r2SCAN+rVV10 predicts that Hf2TiS6 (C2/m) has a quadrupole coupling size (Ti) of 9.18 MHz and a highest NQR line (Ti) of 1.97 MHz.